First-principles data

Crystal; Symmetry; Theory; Magnetic moment [μB/atom]; lab value
Ti2HfO6; C2/m; r²SCAN+U; 0.0; -
MgSO4; Pnma; r²SCAN+rVV10; 0.0; -
Ti2VIn; P4/mmm; r2SCAN; 0.0; -
SnCuY; P6_3mc; r2SCAN; 0.0; -
epsilon carbide (Fe3C); -; r2SCAN; 1.7; Fe3C (cementite, Pnma): saturation moment per atom 1.2 μB (291 K, average per Fe atom at 18 C)
chromatite (calcium chromate); -; r2SCAN; 0.0; -
ZrTiSi2; Pmn21; r2SCAN; 0.0; -
MgCoO2; P21/m; r²SCAN+U; 0.0; -
CaSb2F8; C2/m; r²SCAN+rVV10; 0.0; -
Zn2Ir3Si; P-3m1; r2SCAN; 0.0; -
Al2Y4O; I4/mmm; r2SCAN; 0.0; -
Mg2Cd2Te3Se; Cm; r²SCAN+rVV10; 0.0; -
Mg2Si5N8; Pmn2_1; r2SCAN; 0.0; -
Ca2BaAs2; P-3m1; r²SCAN+rVV10; 0.0; -
caesium tetrafluorobromate; Immm; r²SCAN+rVV10; 0.0; -
CuGeAsSe; R3m; r2SCAN; 0.0; -